compound, symmetry, system, method, remark, result
"NH adsorbed on silanol-terminated α-cristobalite SiO2(101), 4.9 single (non-geminal) silanols per nm²", -, "coverage 0.61 per nm², reacted: NH2 (with H from the surface, on O)", RPBE-D3//r2SCAN+rVV10, the same calculation in r2SCAN+rVV10 missed its lab check; other products may be lower, reactive adsorption energy from the gas (negative if exothermic) -1.96 eV
Co(0001) (clean surface), -, "Cl atom (in Cl3Mo; bonded to Mo, and to Co of the surface; one of 2 alike) of the adsorbed product of the step MoCl4* → MoCl3* + Cl* (earlier: MoCl5 dissociates at its bond to Cl), coverage 1.19 per nm²", PBEsol ΔSCF on r2SCAN+rVV10 geometries, "its lab check passed, but had no case like this; the product may have lower forms", "core-level Cl 2p3/2 binding energy (from the Fermi level, calibrated to one measured line) 198.61 eV"
an isolated pair of neutral Zr and Re atoms, -, "lowest electronic state found, classical scattering by the repulsive part of the potential, by centre-of-mass energy", scalar-relativistic PBE0, not checked against measurements, momentum-transfer cross section (at 100 eV) 4.70 Å²; momentum-transfer cross section (at 300 eV) 3.20 Å²; momentum-transfer cross section (at 1000 eV) 1.90 Å²; momentum-transfer cross section (at 3000 eV) 1.06 Å²
C, Fd-3m, "interstitial B, charge +1", r2SCAN + T-matrix, not checked against measurements, resonant phonon-scattering frequency 8.0 THz
Si vacancy near the SiO2/Si(001) interface (model 3), -, "2.0 Å into the Si from interface 2, at a site bonded to 4 Si", TASK, one site in one model; shallow levels aren't counted; the defect moves or rebonds away from this site; includes a wider rearrangement of the stack, stable charge across the gap of Si 0.00 e
bixbyite In2O3, Ia-3, "Cr replacing In, on the In site with 6 O neighbours at a mean 2.18 Å, net spin 2 μB at charge +1 and 3 μB at charge 0, in a metastable form at charge +1", HISS, -, mass-weighted displacement ΔQ between the charge states (+1/0) 1.58 amu^½ Å; largest displacement of an atom between the charge states (+1/0) 0.14 Å
amorphous 3:1:2 indium-gallium-zinc oxide, -, "Ga atom (bonded to 4 O; 3.85 Å from the defect) at an O vacancy holding one H (charge +1; as H on metal; the missing O was bonded to 3 In; nearest metals In at 2.1 Å, In at 2.2 Å, In at 2.6 Å, Zn at 3.3 Å and Zn at 3.5 Å)", r2SCAN, such values missed their lab check; a learned potential made the glass, quadrupole coupling C_Q of ⁷¹Ga -8.8 MHz; field-gradient asymmetry η 0.85
gaseous ZnMe(NEt2), -, name: (diethylamido)(methyl)zinc, ωB97M-V//ωB97X-D3(BJ), not checked against measurements, vertical ionization energy 7.39 eV; adiabatic ionization energy 7.18 eV
a-HfO2 with a surface OH coverage of 6.7 per nm², -, "reaction Hf(NMe2)4 → Hf(NMe2)3* + NMe2* (Hf(NMe2)4 = tetrakis(dimethylamido)hafnium), 1.19 nm² cell, gas at 10 Pa", transition-state theory on rev-vdW-DF2//r2SCAN+rVV10, this method missed its lab check on sticking probabilities; includes a rearrangement of the surface; one patch of a glass that a learned potential made; with estimated vibrations, log10 of the rate constant of the reaction from the adsorbed state in s⁻¹ (250 °C) 10.4
(2×1)-reconstructed Si(100) surface with each dimer atom capped by a single H, -, "etch step (*Si)SiBr3 → *SiBr + SiBr2(g) (SiBr2 leaving; once the site has reacted with 2 HBr), 1.18 nm² cell", r2SCAN+rVV10, "its k-points omit Γ, so the gap may be too wide", "highest occupied level of the slab (before the step, relative to vacuum) -5.54 eV; lowest unoccupied level of the slab (before the step, relative to vacuum) -3.73 eV"
a-Al2O3 with a surface OH coverage of 7.2 per nm², -, "reaction CF3COOH → C2O2F3* + H*, 1.11 nm² cell", rev-vdW-DF2//r2SCAN+rVV10, not checked against measurements; one patch of a glass that a learned potential made; the slab has a lower form, "reaction energy (from the separated reactants to the adsorbed products, with the surface annealed) -1.61 eV"
gas-phase reaction W(OH)5 → W(OH)4 + OH, -, -, a collision-limit estimate on PBE0-D3(BJ), not checked against measurements, log10 of an upper bound on the high-pressure rate constant in s⁻¹ (200 °C) -25.9; log10 of an upper bound on the high-pressure rate constant in s⁻¹ (300 °C) -18.2; log10 of an upper bound on the high-pressure rate constant in s⁻¹ (400 °C) -12.9
gaseous Pt(CO)3⁺, -, "doublet, cation of: tricarbonylplatinum", ωB97X-D3(BJ), -, Pt-C distance (center to ligand) 1.994 Å; smallest C-Pt-C angle 98 degrees; largest C-Pt-C angle 164 degrees
HfSiO4, I41/amd, "Hf vacancy, net spin 2 μB at charge +2 and 1 μB at charge +1, in a metastable form at charge +1", DD-r2SCAN, "from an extrapolated curve; such barriers missed their lab check, and real ones can be far lower", classical capture barrier from the configuration-coordinate curves (hole capture at charge +1) 0.00 eV
the reaction TiCpCl3* + Al(CH3)2Cl* → TiCpCl2* + Al(CH3)2Cl2* on Al-terminated Al3Ti(110), -, -, harmonic transition-state theory on rev-vdW-DF2, "this method missed its lab check on barriers; only an estimate, as no saddle converged", "log10 of the backward rate constant in s⁻¹ (300 °C, per site at unit coverages) 3.7"
gaseous POCl2, -, name: dichlorooxophosphorus, B2GP-PLYP-D3(BJ)//ωB97X-D3(BJ), not checked against measurements, vertical ionization energy 10.03 eV; adiabatic ionization energy 8.86 eV; vertical electron affinity 2.58 eV; adiabatic electron affinity 3.62 eV; anion vertical detachment energy 4.38 eV
amorphous Si3N4 surface with 4.3 NH2 nm⁻² and 4.3 NH nm⁻², -, "imidazole adsorbed, 1.16 nm² cell", r2SCAN+rVV10, not checked against measurements; one patch of a glass that a learned potential made; the slab has a lower form, molecular adsorption energy (negative if bound) -0.96 eV
amorphous-phase InGaZnO4, -, "O atom (neighbours Ga at 1.91 Å (which has 5 O), Zn at 2.01 Å (5 O), In at 2.08 Å (4 O); 2.61 Å from the defect) at an O vacancy (charge 0; the missing O was bonded to 2 In, 1 Ga and 1 Zn; nearest metals In at 1.8 Å, Zn at 1.9 Å, Ga at 2.2 Å, In at 2.7 Å and Zn at 3.2 Å)", r2SCAN with half a core hole, such values missed their lab check; a learned potential made the glass, shift of the onset of the O K-edge absorption (relative to the same atom without the defect) -0.42 eV; shift of the centroid of the O K-edge absorption (relative to the same atom without the defect) -0.33 eV
"aqueous cleavage of the In-O bond of In(OH)2(H2O)-OSn(OH)3 (a cluster model of an oxide of In, Ga, Zn or Sn, such as IGZO or ITO) by water", -, "3 further explicit waters, in pure water, hydrolysis", LC-ωPBE-D3(BJ)/SMD//B3LYP-D4, "this method missed its lab check; the metal has fewer neighbors than in many solids, so may react far more easily than its film; the metal may hold too few waters; ωB97M-V's barriers on metals are below measured ones; forms with a further bridge, which can be much lower, were left out", "Gibbs energy barrier at 25 °C (largest rise from the reactants or any minimum reached first) 35.8 kJ/mol; log10 of the Eyring rate per bond in s⁻¹ (25 °C, in pure water) 6.5"
layered hexagonal (held flat) GaN with Sc on 8.33% of the cation sites, -, "clamped to the wurtzite phase's (0001) plane at +1% biaxial strain, one quasi-random Ga44Sc4N48 cell", r2SCAN+rVV10, the same calculation in HSE06 missed its lab check, calculated band gap (counting any defect levels) 2.28 eV
Ge, -, "F interstitial defect, charge -1", r2SCAN, -, on-site force constant of F (in any direction) 2.7 eV/Å²
gas-phase reaction NH3 + cyclo[NHSiH2NHSiH2] → NH2SiH2NHSiH2NH2, -, second reactant: a molecular model of a silazane ring of two Si; surface modeled: silicon nitride, ωB97X-D3(BJ), -, Hirshfeld charge on the Si at the reaction site in the product 0.40 e
MoF6 on suspended monolayer hexagonal BN, -, "coverage 0.74 per nm², intact", HSE06-D3//r2SCAN+rVV10, not checked against measurements, adsorption energy (negative if bound) -0.29 eV
"the aqueous cleavage of the Sn-O bond of Sn(OH)3-OGa(OH)2(H2O) (a cluster model of an oxide of In, Ga, Zn or Sn, such as IGZO or ITO) by HF2⁻", -, "3 further explicit waters, etchant at 1 mol/L, a path on which the metal first binds the new group", ωB97M-V/SMD//B3LYP-D4, "this method missed its lab check; the change with temperature is unreliable; the metal has fewer neighbors than in many solids, so may react far more easily than its film; the metal may hold too few waters; ωB97M-V's barriers on metals are below measured ones; forms with a further bridge, which can be much lower, were left out", "Gibbs energy barrier at 80 °C (largest rise from the reactants or any minimum reached first) 44.3 kJ/mol; log10 of the Eyring rate per bond in s⁻¹ (80 °C, 1 mol/L of etchant) 6.3"